Calculations on trigonal Cd3Hg2Zn3S8 (#156) (uniaxial strain ∥ [0001]: -1.5%, transverse dimensions constant) with r2SCAN meta-GGA yield a mean nearest-neighbour (NN) spacing of 2.422 Å, a minimum first-shell distance around Zn of 2.306 Å and a d_max from Zn to its first coordination shell of 2.414 Å.

Calculations on orthorhombic Sc3RhNi2Ge3 (#38) (applied [001]–[010] shear of +4.5%) with r2SCAN meta-GGA yield a mean nearest-neighbour (NN) spacing of 2.557 Å, a minimum first-shell distance around Sc of 2.714 Å and a d_max from Sc to its first coordination shell of 3.437 Å.

Calculations on NbV2Ge (Ama2) (on the lattice of NbV2Si) with r2SCAN meta-GGA yield a mean nearest-neighbour (NN) spacing of 2.445 Å and a Ge-site bond length averaged over the 12 nearest neighbours of 2.702 Å.

With r2SCAN meta-GGA, we obtain for hexagonal Ta2Nb2MoP5 (#187) (uniaxial strain ∥ [11-20]: -2.25%, transverse dimensions constant) a mean nearest-neighbour (NN) spacing of 2.494 Å, a minimum first-shell distance around Ta of 2.508 Å and a d_max from Ta to its first coordination shell of 2.523 Å.